r2SCAN+rVV10 predicts that HfCl4 adsorbed on a full inhibitor layer of acetic acid (bound by AcOH + OH* → C2H3O2* + H2O; 6.7 per nm²) on amorphous HfO₂ with 6.7×10¹⁴ OH/cm² (simulation cell cross-section 1.19 nm²) (remark: one patch of a glass that a learned potential made) has a shortest Hf–O distance between the molecule and an inhibitor (Hf in the molecule, O in the inhibitor) of 2.09 Å, a height of the precursor Hf atom above the topmost heavy atom of the undisturbed layer of 1.1 Å and a net Bader charge of the adsorbed molecule of -0.10 e.
ωB97X-D3(BJ) predicts that gaseous Co(SiCl3)(CO)4 (name: tetracarbonyl(trichlorosilyl)cobalt) has a ZPVE of 1.114 eV.
hybrid DFT (HSE06) gives Os on Zr's site in monoclinic ZrO2 (space group P21/c) (net spin 1 μB at charge +3 and 2 μB at charge +2) (remark: the host itself traps this carrier about as well) a (3+/2+) triple donor level above the valence band of 0.68 eV and a (3+/2+) triple donor level below the conduction band of 4.61 eV.
hybrid DFT (HSE06) gives H_ad–Zr_Mo complex, free-standing 2H-phase MoS₂ single layer (remark: the same atoms are lower as another defect; such sites, shapes and spins missed their lab check) a nearest-neighbor Zr–S distance in charge state -1 of 2.50 Å, a Bader charge of Zr for the defect in charge state -1 of 1.87 e, a nearest-neighbor H–S distance in charge state -1 of 1.35 Å, a Δz of H above the outermost atomic plane (q = -1) of 1.25 Å and a Bader charge of H for the defect in charge state -1 of 0.06 e.
DFT-PBEsol predicts that the band of the symmetric C-H stretch of CH3 bonded to C (one mode per cell) at the reacting site after the step O-H* + Si(nPr)(OMe)3 → O-Si(nPr)(OMe)2* + MeOH on OH-terminated α-cristobalite SiO₂(101) with 4.9 single Si-OH groups per nm² (supercell cross-section 1.6 nm²) (remark: not checked against measurements; the product may have lower forms) has an IIR per cell (E ⊥ surface) of 0.0 km/mol.
r2SCAN + Boltzmann transport with a constant mean free path gives Li4Ba3Bi4 (space group Immm) (r2SCAN structure, axes a < b < c) (remark: this method missed its lab check; without dispersion, so weakly bound layers or chains may lie too far apart; so anisotropic that a polycrystal's value can lie far from the mean) an ordinary low-field Hall coefficient RH for B ∥ a at 295 K (negative for electrons) of 52.2 ×10⁻¹⁰ m³/C, an ordinary RH (B ∥ b, B → 0, 295 K) of 306 ×10⁻¹⁰ m³/C, a weak-field ordinary Hall constant at 295 K for a c-axis field (positive if hole-like) of 23.3 ×10⁻¹⁰ m³/C and an ordinary RH at 295 K (low-field limit, directional average, negative if electron-like) of 127 ×10⁻¹⁰ m³/C.
r2SCAN ΔSCF gives an O atom (neighbours Zn at 1.93 Å (which has 4 O), Zn at 2.01 Å (4 O), In at 2.17 Å (5 O), In at 2.43 Å (5 O)) in amorphous InGaZnO₄ with a low mass density of 5.53 g cm⁻³ (melt-quench model no. 1, without defects) (remark: not checked against measurements; a learned potential made the glass) an oxygen 1s core-level binding energy minus its mean value in the film without defects of 0.06 eV.
r2SCAN+rVV10//rev-vdW-DF2 predicts that the reaction 6 Mo(s) + AlH3(N(CH3)3)(g) → 3 Mo2C(s) + AlN(s) + 6 H2(g) (remark: this method missed its lab check, putting depositions too far uphill) has an electronic contribution to the reaction energy of -3.14 eV, a thermodynamic driving force as ΔG of reaction at 200 °C, each gas at 1 bar of -6.81 eV, a thermodynamic driving force as ΔG of reaction at 300 °C, each gas at 1 bar of -7.36 eV and a thermodynamic driving force as ΔG of reaction at 400 °C, each gas at 1 bar of -7.92 eV.
r2SCAN+rVV10 predicts that an isolated ZnO(11-20) slab of 14 cation planes built from the P6_3mc wurtzite phase (uncovered surfaces) (remark: not checked against measurements; the k-mesh can miss a band edge) has a mean electron affinity χ of the two faces, referenced to the bulk conduction band minimum of 5.06 eV.
PBE0-D3(BJ)//ωB97X-D3(BJ) gives the gas-phase dissociative ionization e⁻ + AlH(NH3) → Al(NH3)⁺ + H + 2 e⁻ (remark: not checked against measurements) a 0 K thermochemical limit for the reaction of 7.95 eV.
PBEsol on r2SCAN+rVV10 geometries predicts that Sc in place of Hf at the 180° domain wall on (010) in polar orthorhombic (Pca21) Hf0.5Zr0.5O2 (with the tetragonal pattern reversed and the polar layers in register, which is locally Pbca, cations ordered in planes that alternate along c, charge -1, defect at (0, 0, 0) of the non-polar parent's cell, one defect per 53 Å² of wall) (remark: not checked against measurements; uncorrected for its images' field, which can attract the wall) has an energy of attraction between the defect and the domain wall (negative if they repel) of 0.017 eV and a magnitude of the defect energy difference between the two domains of 0.001 eV.
r2SCAN+rVV10//rev-vdW-DF2 gives H abstraction from adsorbed SiH₃OC(CH₃)(CHC(CH₃)(O)), giving SiH₂OC(CH₃)(CHC(CH₃)(O))* + H*, on Ni(111) (remark: not checked against measurements; a lower, chelated state may have been missed) a reaction energy with each species adsorbed separately of -2.71 eV.